{"compound": "K2Cu2OsO6", "space_group": "#166", "method": "HSE06 hybrid DFT", "calculated direct gap Eg^dir [eV]": 0.60, "calculated Eg (with SOC) [eV]": 0.36, "calculated minimum vertical band gap in the presence of SOC [eV]": 0.41}